Simulation summary

DFT-LDA predicts that the (010) surface of TiTaWMo (space group Cmm2) (9.1 Å film) has a γ_surf of 2.79 J/m².
PET-OMAD-S (machine-learned potential) gives Si5C3 (space group P-43m) a bulk modulus B0 of 159 GPa.
r²SCAN predicts that a CuIn4(110) slab (space group Ccce, #68) (5.4 Å film) (remark: doubtful: it includes the strain energy of another functional's geometry) has a γ_surf of 0.50 J/m².
GGA-PBEsol predicts that a CsNiCl3-type Br3CdCs(10-10) slab (13.2 Å film) has an electron affinity χ of 2.74 eV.
r²SCAN gives an AlCTaTi(11-20) slab (space group P-3m1, #164) (6.2 Å film) a WF of 3.56 eV.
rev-vdW-DF2 predicts that a neutral Te vacancy defect (Vac_{Te}) (site 4 of 4) in Ge4SeSnTe4 (space group Cm, #8) (30-atom cell) has a largest atomic shift in the host crystal of 0.659 Å.
SevenNet-0+D3(BJ) (machine-learned potential) gives Hf3S5Se (space group Cm, #8) a GH of 25.25 GPa, a Young's modulus (Voigt–Reuss–Hill average) of 63.68 GPa and a Poisson's ratio (Voigt–Reuss–Hill average) of 0.261.
GGA-PBEsol gives an In2S3(0001) slab (space group R-3c, #167) (5.9 Å film) an ionisation energy of 5.92 eV.
PBE+D3(BJ) predicts that a nanosheet of O1-CoO2 (2 layers) has a WF of 7.64 eV.
r²SCAN gives MoS3TeTi (space group P3m1, #156) a density of states within about 0.4 eV of the Fermi energy of 0.322 states/eV per atom and a largest local magnetic moment (spin contribution) of 0.138 Bohr magnetons.
DFT-LDA gives a neutral C vacancy defect (Vac_{C}) in As2C2Te (space group P-3m1, #164) (35-atom cell, from the pure elements) (remark: doubtful: it includes the strain energy of another functional's geometry) an E_form of -1.58 eV.
SevenNet-0 (machine-learned potential) gives neutral F at an interstitial site (F_{i}) in GeMg2O6Si (space group Cm, #8) (30-atom cell, from the pure elements) an E_form of 0.10 eV.
optB86b-vdW predicts that Mg replacing Cu (Mg_{Cu}) in Cd2CuGaS4 (space group I-42m, #121) (1 in 5) (remark: doubtful: it includes the strain energy of another functional's geometry) has an energy of substitution of -1.16 eV.
DFT-LDA predicts that Be substituting for Al in BAlAs2 (space group P3m1) (1 in 9) has a theoretical HOMO-LUMO energy gap ΔEHL of 0.000 eV.
GGA-PBE gives a neutral Ta vacancy defect (Vac_{Ta}) (3-fold site) in CN2NbTa2 (space group P1, #1) (36-atom cell, from the pure elements) an E_form of 5.08 eV.
GGA-PBE predicts that a nanosheet of Cl4HgO4Ti2Zn (remark: doubtful) has an ionisation energy of 7.52 eV.